Calculations on CoPd2Sb8 [P-1] with r2SCAN yield a DOS near EF (about ±0.4 eV) of 0.400 states/eV per atom. Calculations on manganese-site nickel in Y2MnPt3Si4 [P-4m2, tetragonal] (1 in 4) with HSE06 yield a DOS near EF (about ±0.4 eV) of 0.309 states/eV per atom, a spin polarisation near the Fermi level of -0.74 %, a net magnetic moment of the simulation cell (spin only) of 12.3 Bohr magnetons and a largest on-site spin moment of 4.040 Bohr magnetons. Calculations on a neutral nitrogen monovacancy (site 3 of 3) in Zr4N3 [R3m, rhombohedral] (28-atom cell) with LDA yield a DOS near EF (about ±0.4 eV) of 0.504 states/eV per atom. With HSE06, we obtain for Ba3CuIn [C2/m, monoclinic] a DOS near EF (about ±0.4 eV) of 0.837 states/eV per atom. With HSE06, we obtain for Sc4C2SSe [P-6m2] a DOS near EF (about ±0.4 eV) of 0.030 states/eV per atom. With LDA, we obtain for CaSc2In9 [P4/mmm, tetragonal] a DOS near EF (about ±0.4 eV) of 0.490 states/eV per atom. With r2SCAN, we obtain for aluminum-site beryllium in NiAl2O4 (nickel aluminum oxide) [I41/amd, tetragonal] (1 in 8) a DOS near EF (about ±0.4 eV) of 0.324 states/eV per atom, a spin polarisation near the Fermi level of -100 %, a net magnetic moment of the simulation cell (spin only) of 9 Bohr magnetons and a largest on-site spin moment of 1.760 Bohr magnetons. With r²SCAN+rVV10, we obtain for neutral interstitial carbon in Ta4Cr9 [R-3m, rhombohedral] (52-atom cell) a DOS near EF (about ±0.4 eV) of 0.793 states/eV per atom. With rev-vdW-DF2, we obtain for Pb substituting for W in W2C [P-31m] (1 in 18) a DOS near EF (about ±0.4 eV) of 0.514 states/eV per atom. Calculations on Sc2VIr5B2 [P4/mbm, tetragonal] with LDA yield a DOS near EF (about ±0.4 eV) of 0.617 states/eV per atom, a spin polarisation near the Fermi level of 17.17 % and a largest on-site spin moment of 0.583 Bohr magnetons. Calculations on iridium-site ruthenium in IrAl6Si2 [P31m, trigonal] (1 in 6) with r2SCAN (remark: doubtful) yield a DOS near EF (about ±0.4 eV) of 0.238 states/eV per atom. With HSE06, we obtain for HfZrAsP [P-3m1, trigonal] a DOS near EF (about ±0.4 eV) of 0.212 states/eV per atom.